La3Rh2Cu4 (No. 12)
functional: DFT (r2SCAN)
V_zz at the Rh nucleus: 7.83 ×10²¹ V/m²
rhodium electric field gradient (EFG) asymmetry parameter: 0.59